A Ga atom (bonded to 4 O; 3.10 Å from the defect) at an O vacancy (charge +2; the missing O was bonded to 1 Ga and 3 Zn; nearest metals Zn at 2.1 Å, Zn at 2.1 Å, Ga at 2.1 Å, Zn at 2.3 Å and Ga at 3.1 Å) in amorphous InGaZnO<sub>4</sub> (a-InGaZnO<sub>4</sub>) was studied in HSE06 on r2SCAN geometries (remark: such values missed their lab check; a learned potential made the glass), where its ⁷¹Ga quadrupolar coupling constant C_Q equals 14.4 MHz.
Within LAK on r2SCAN geometries, a Ga atom (bonded to 5 O; 2.62 Å from the defect) at interstitial H (charge +1; as a hydroxyl; nearest metals Ga at 2.5 Å, Ga at 2.6 Å, Ga at 2.6 Å, Ga at 3.2 Å and Ga at 3.3 Å) in amorphous Ga<sub>2</sub>O<sub>3</sub> (a-Ga<sub>2</sub>O<sub>3</sub>) (remark: such values missed their lab check; a learned potential made the glass) is found to have a ⁷¹Ga quadrupolar coupling constant C_Q of 20.7 MHz.
Within HSE06 on r2SCAN geometries, a Ga atom (bonded to 4 O at 1.79 to 1.89 Å) in amorphous In-Ga-Zn oxide (In:Ga:Zn = 2:1:1) (defect-free, quenched sample 5) (remark: such values missed their lab check; a learned potential made the glass; the sign means little, as η is near 1) is found to have a ⁷¹Ga quadrupolar coupling constant C_Q of 14.3 MHz.